DFT results

Task: estimate the r2SCAN meta-GGA result for VCr4Al2C3 (R-3m) (no spin).
Answer: K0 214 GPa

Q: What does r2SCAN meta-GGA give for PdF2-type zinc fluoride?
A: The K0 is 132 GPa.
In experiments on ZnF2 (P42/mnm), the bulk modulus is 105.2 GPa (adiabatic).

Task: estimate the r2SCAN meta-GGA result for MnIr₅Zn₃Sn (R3m, No. 160).
Answer: K0 223 GPa

Q: What does r2SCAN meta-GGA give for SrBeGe (P6̄m2, No. 187)?
A: The K0 is 57 GPa.

Q: What does r2SCAN meta-GGA give for MnThSe₃ (Cmcm, No. 63)?
A: The K0 is 71 GPa.

Task: estimate the DFT (PBE) result for NaNbB₄ (Cmmm, No. 65).
Answer: K0 160 GPa

Task: estimate the r2SCAN+U result for Mn₂O₃(OH) (Pm, No. 6).
Answer: K0 139 GPa

Task: estimate the r2SCAN+rVV10 result for LaOS (Cmce, No. 64).
Answer: K0 97 GPa

Q: What does r2SCAN meta-GGA give for Re₂MnNiSi₂ (Ama2, No. 40)?
A: The K0 is 304 GPa.

Q: What does r2SCAN meta-GGA give for L21 ScPd₂Al?
A: The K0 is 143 GPa.

Q: What does DFT (PBE) give for CaMg₂ (P6/mmm, No. 191) (spin-restricted)?
A: The K0 is 27 GPa.
In the lab, CaMg2 (P63/mmc) shows a bulk modulus of 31.4 GPa (Voigt average from measured stiffnesses).

Q: What does r2SCAN meta-GGA give for Mn3RhPd2As3 (Amm2)?
A: The K0 is 119 GPa.